crystal  space group  system  method  remark  specific surface energy [J m⁻²]
VMo2O6  P42/mnm  (211) surface  DFT (r2SCAN)  -  1.24
AlInCu2Se2S2 (001) surface  C2  -  DFT (r2SCAN)  -  0.50
ScNaCl4 (111) surface  Pbcn  -  DFT (r2SCAN)  -  0.19
In2CuAgTe2Se2 (11-1) surface  C2  -  r2SCAN+rVV10  -  0.45
elpasolite InAgCs2Cl6 (110) surface  -  -  DFT (r2SCAN)  -  0.23
In2TeS (0001) surface  P3m1  -  r2SCAN+rVV10  -  0.07
Sb5Se5S2 (101) surface  C2/m  -  r2SCAN+rVV10  -  0.28
double perovskite IrMgCa2O6 (11-3) surface  -  -  DFT (r2SCAN)  -  1.36
Ta3ScO9 (10-2) surface  P21/m  -  DFT (r2SCAN)  -  0.87
Sn3Hf5 (0001) surface  P63/mcm  -  DFT (r2SCAN)  -  1.62
Al5Co2 (21-30) surface  P63/mmc  non-spin-polarized  DFT (r2SCAN)  -  1.82
Cu4Y5La (310) surface  P4/m  -  DFT (r2SCAN)  -  1.06
Ga2PbTe  I-42d  (102) surface  r2SCAN+rVV10  -  0.51
InAu2Te3 (021) surface  Cc  -  r2SCAN+rVV10  perhaps lowered by a distortion  0.39
pyrophanite (MnTiO3)  R-3  (0001) surface  r2SCAN+U  -  0.92
NiLa2N3 (114) surface  Immm  -  DFT (r2SCAN)  -  0.94
Nb3As (120) surface  P42/n  -  DFT (r2SCAN)  -  1.97
Zr3Bi  I-4  (101) surface  DFT (r2SCAN)  -  1.34
Sr2Pt2Cu  Immm  (112) surface  DFT (r2SCAN)  -  0.85
Cs2Na2IrO4  C2/m  (11-3) surface  DFT (r2SCAN)  -  0.43
PdScSi (112) surface  Pnma  -  DFT (r2SCAN)  -  1.60
Ti2BN (111) surface  Cmcm  -  DFT (r2SCAN)  -  2.13
Al2GeTe (001) surface  P-4m2  -  DFT (r2SCAN)  -  0.75
InSnTe2  R-3m  (10-17) surface  r2SCAN+rVV10  -  0.38